First-principles data

compound; case; functional; remark; calculated second-lowest gap impurity band, mean position relative to the valence band maximum [eV]; calculated E − E_V at the bottom of the second-lowest in-gap impurity band [eV]; calculated top of the second-lowest impurity band in the gap above the valence band edge [eV]; fractional occupancy of the second-lowest impurity band within the band gap [%]; fraction of the second-lowest impurity band in the gap localized on Ge [%]; share on Ge's neighbours of the second-lowest impurity band in the gap [%]
MgZnO2 (Pmc21) with Ge on 6.25% of the Mg sites (1.3×10²¹ cm⁻³); ordered alloy, periodic array of neutral dopants, at the undoped r2SCAN lattice, no spin-orbit coupling; TASK on r2SCAN geometries; "not checked against measurements; the valence band edge is ill-defined"; 1.58; 1.48; 1.60; 100; 31; 55
MgZnO2 (Pmc21) with Ge on 3.12% of the Mg sites (6.6×10²⁰ cm⁻³); ordered alloy, periodic array of neutral dopants, at the undoped r2SCAN lattice, no spin-orbit coupling; r2SCAN meta-GGA; not checked against measurements; 1.45; 1.37; 1.47; 100; 28; 54